BaCaIr2N2 [P-4m2], neutral Ca antisite on the Ir site (CaIr), pure-element reservoirs, 24-atom supercell
functional: r²SCAN+D3(BJ)-ATM+SOC
remark: doubtful: it includes the strain energy of another functional's geometry
defect formation energy: 0.7 eV

Hf2RhNiCu2Al2 [P-4m2]
functional: r²SCAN
lattice constant a: 4.357 Å
lattice constant c: 6.180 Å

SnPtTa4Te12 [P-1]
functional: vdW-DF-C09
density of states within about 0.4 eV of the Fermi level: 0.548 states/eV per atom

AgHg2InS4 [I-42m], Bi substituting for Hg, 1 in 8
functional: HSE06
theoretical widest gap near the Fermi level: 1.158 eV
theoretical gap between filled and empty levels: 0.000 eV

PtPdSi [P4/nmm], neutral Pd vacancy (VPd), pure-element reservoirs, 24-atom supercell
functional: MACE-MPA-0 (machine-learned potential)
defect formation energy: 1.5 eV

Ir3Rh [P4/mmm], neutral Ir vacancy (VIr) (next to 8 Ir and 4 Rh), iridium-rich, 32 atoms/cell
functional: HSE06
remark: doubtful: it includes the strain energy of another functional's geometry
defect formation energy: 2.0 eV

NpNi2Ge2 [I4/mmm], (100) slab, 8.0 Å thick film
functional: r²SCAN
remark: not the ground state; doubtful: it includes the strain energy of another functional's geometry
surface energy: 1.4 J/m2

Mg3Y3PdCuAl [P3]
functional: HSE12
density of states within about 0.4 eV of the Fermi level: 0.557 states/eV per atom

Tl2GeSe3 [P-1]
functional: HSE06
theoretical widest gap near the Fermi level: 1.887 eV
theoretical gap between filled and empty levels: 1.887 eV
measured: band gap = 1.7 eV (triclinic)

NbReS4 [P-1], Ta incorporated on the Nb sublattice (TaNb), 1 of 6 replaced
functional: HSE06+D3(BJ)
remark: doubtful: the cells may differ in a second way, such as a distortion that only some of them made, so their differences needn't come from the stated change
substitution energy: -0.2 eV

RbLiTeCl6 [P312], (11-20) slab, 6.6 Å thick film
functional: HSE06
surface energy: 0.2 J/m2

ordered Fe5Sn0.5Si0.5 [C2/m]
functional: r²SCAN
density of states within about 0.4 eV of the Fermi level: 0.601 states/eV per atom
spin polarisation near the Fermi level: -35.51 %
largest spin moment on one atom: 2.690 μB

SrZnSn2 [P2_1/m], (010) slab, 9.0 Å thick film
functional: r²SCAN+SOC
theoretical band gap: 0.0 eV

Ba2PtCuSb2 [P-6m2], neutral C interstitial (C_i), 24-atom supercell
functional: LDA
density of states within about 0.4 eV of the Fermi level: 0.355 states/eV per atom

ZrPt2Se4Te2 [P3m1], neutral Zr vacancy (VZr), pure-element reservoirs, 36-atom supercell
functional: r²SCAN+D3(BJ)+SOC
remark: doubtful: it includes the strain energy of another functional's geometry
defect formation energy: 5.0 eV

WCr5 [C2/m]
functional: r²SCAN
lattice constant a: 9.150 Å
lattice constant b: 2.903 Å
lattice constant c: 5.797 Å
density: 10.08 g/cm³
mean distance to the nearest neighbour: 2.473 Å
β of the conventional cell: 108.3 °

Ni2VPO7 [Cm], neutral vanadium antisite on the Ni site, 33-atom supercell
functional: PBEsol
net spin moment of the cell: 9 μB
largest spin moment on one atom: 1.499 μB

Ta4WSe10, free-standing 2D crystal
functional: r²SCAN
lattice constant a: 3.437 Å
lattice constant b: 14.99 Å
height between the outermost atoms: 3.397 Å

Ba2Zn2O2SeTe [P3m1], I incorporated on the Se sublattice (ISe), 1 of 4 replaced
functional: PBEsol
remark: doubtful: the moment doesn't fit the electron count, so bands are partly filled on this k-mesh
net spin moment of the cell: 0.556 μB
largest spin moment on one atom: 0.033 μB

HgZnS2 [Pna21]
functional: PET-OMAD-S (machine-learned potential)
volume: 22 Å³/atom

SnO2 [Pnma], (001) slab, 5.6 Å thick film
functional: MVS
electron affinity: 6.1 eV
measured: SnO2 (P42/mnm): electron affinity = 4.5 eV

Ti5Ir6Zn [Immm], (001) slab, 6.2 Å thick film
functional: r²SCAN+D3(BJ)-ATM
work function: 4.8 eV

SrMgLaIn [F-43m], (110) slab, 5.6 Å thick film
functional: HSE03
theoretical band gap: 0.0 eV

Au3Cu2 [C2/m]
functional: r²SCAN+SOC
density of states within about 0.2 eV of the Fermi level: 0.278 states/eV per atom